First-principles data

We ran r²SCAN on Li2BaMg2Ge2 (lithium barium magnesium germanide) (R-3m, rhombohedral) and found that its E_f is -0.51 eV/atom. We ran r²SCAN on CuHg2AlSe4 (copper mercury aluminum selenide) (I-42m, tetragonal) and found that its E_f is -0.49 eV/atom.